r²SCAN-L run on tetragonal AgZrNO (P4/mmm), at 10 GPa finished: density of states within about 0.2 eV of the Fermi energy = 0.230 states/eV per atom, ⟨vF⟩ = 6.137 10⁵ m/s
HSE06 run on Al2ZrO5 (Cmcm) finished: calculated bandgap = 6.54 eV